Simulation summary

Calculations on Sc-doped rutile TiO₂ with 2 Sc replacing Ti and 1 O vacancy per 8 formula units (lowest arrangement found, (110) film clamped to the lattice of RuO2, space group Imm2, the ideal rutile cell's axes a ≤ b, single domain at 0 K and fixed strain) with r2SCAN+rVV10 with PBEsol's Born charges and ε∞ (remark: this method missed its lab check; for one orientation of the dopants; undoped rutile TiO2 comes out much too soft) yield a ⟨ε_s⟩ of 32.0, an out-of-plane static κ of 17.9, a static ε_r (E ∥ a) of 26.5, an ε_b(0) of 26.5 and a static permittivity ε_c of 43.1.
With r²SCAN, we obtain for polar orthorhombic (Pca21) ZrO2 with La on 6.25% of the cation sites, Gd on 6.25% of the cation sites and compensating vacancies on 3.12% of the O sites (stress-free, one quasi-random Zr28La2Gd2O62 cell) (remark: the polar phase is strongly distorted; linear only in small fields) a one third of the trace of the static dielectric tensor at fixed strain of 29.2, an ε_a at fixed strain (static, long axis) of 23.0, a static dielectric tensor component ε_22 at constant strain of 28.9 and a static k value along the polar c axis at fixed strain of 35.6.
With HSE06, we obtain for the P21/c monoclinic phase of Hf₀.₅Zr₀.₅O₂ with Cd dopants at 6.25% of cation sites and charge-neutralizing O vacancies at 3.12% of sites (stress-free, one quasi-random Hf15Zr15Cd2O62 cell) a one third of the trace of the static dielectric tensor at fixed strain of 17.8, a smallest principal component of the clamped static dielectric tensor of 15.3, an intermediate principal low-frequency dielectric constant at constant strain, ionic plus electronic of 18.7 and a largest principal static dielectric constant at fixed strain of 19.5.
With LDA, we obtain for t-Hf₀.₅Zr₀.₅O₂:Sc (P42/nmc) with 6.25% Sc on the cation sublattice and 1.56% charge-compensating V_O on the O sublattice (clamped to the polar phase's (111) plane at -1% biaxial strain, in its own lowest orientation, one quasi-random Hf15Zr15Sc2O63 cell) (remark: the same calculation in r2SCAN+rVV10 missed its lab check) a one third of the trace of the static dielectric tensor at fixed strain of 45.0, a clamped static out-of-plane κ for a fourfold axis about 55° to the film normal of 55.2, a smallest principal component of the clamped static dielectric tensor of 20.6, an intermediate principal low-frequency dielectric constant at constant strain, ionic plus electronic of 42.6 and a largest principal static dielectric constant at fixed strain of 71.9.
With PBEsol, we obtain for Al-substituted HfO₂ in the monoclinic P21/c structure (12.5% of cation sites, filled layer by layer in adjacent planes normal to the polar phase's c axis) with charge-balancing vacancies on 3.12% of the O sublattice (stress-free, Hf28Al4O62 cell) a one third of the trace of the static dielectric tensor at fixed strain of 17.8, a smallest principal component of the clamped static dielectric tensor of 15.1, an intermediate principal low-frequency dielectric constant at constant strain, ionic plus electronic of 17.7 and a largest principal static dielectric constant at fixed strain of 20.4.
Calculations on monoclinic (P21/c) Hf0.5Zr0.5O2 with Zn on 9.38% of the cation sites and compensating vacancies on 4.69% of the O sites (stress-free, one quasi-random Zr15Hf14Zn3O61 cell) with LDA yield a one third of the trace of the static dielectric tensor at fixed strain of 18.2, a smallest principal component of the clamped static dielectric tensor of 15.8, an intermediate principal low-frequency dielectric constant at constant strain, ionic plus electronic of 19.1 and a largest principal static dielectric constant at fixed strain of 19.7.
With r2SCAN+rVV10, we obtain for Sn-doped monoclinic HfO₂ (P21/c) with 6.25% of cation sites doped and uncompensated O vacancies on 3.12% of O sites (stress-free, one quasi-random Hf30Sn2O62 cell) (remark: not checked against measurements) a one third of the trace of the static dielectric tensor at fixed strain of 18.2, a mean optical dielectric constant of 4.78, a smallest principal component of the clamped static dielectric tensor of 15.4, an intermediate principal low-frequency dielectric constant at constant strain, ionic plus electronic of 19.0 and a largest principal static dielectric constant at fixed strain of 20.3.
With PBEsol, we obtain for rutile-phase TiO₂ containing 1 Al and 1 Ta in place of Ti atoms per 8 formula units (lowest arrangement found, stress-free, space group Cm, the ideal rutile cell's axes a ≤ b, single domain at 0 K and fixed strain) (remark: the same calculation in r2SCAN+rVV10 missed its lab check; the cell is polar, so this may be a frozen ferroelectric's response; undoped rutile TiO2 comes out much too soft) a ⟨ε_s⟩ of 120, a static ε_r (E ∥ a) of 125, an ε_b(0) of 125 and a static permittivity ε_c of 108.